Simulation summary

crystal	symmetry	system	theory	remark	result
Cs$_2$LiTiF$_6$	Fm$\bar{3}$m, #225	at 3 GPa	PBEsol	-	average volume per atom 14.6 Å³/atom
AlB$_7$N$_8$	Fmm2, #42	-	r2SCAN+D3(BJ)	doubtful	electron band mass 0.96 m_e